Calculated properties

| Crystal | System | Theory | Remark | Energy measured from the monoclinic (P21/c) bulk and a reservoir of free H2O at 0 K [meV per cation] |
|---|---|---|---|---|
| freestanding HfO2 membrane with (111) faces and 3 cation layers, derived from the monoclinic P21/c polymorph | with 4 adsorbed H2O per face in a 49 Å² surface unit cell | PBEsol on r2SCAN+rVV10 geometries | not checked against measurements | -122.4 |